DFT results

Mo4ReSi3 in I4/mcm, (210) surface
functional: r²SCAN
surface formation energy: 2.5 J m⁻²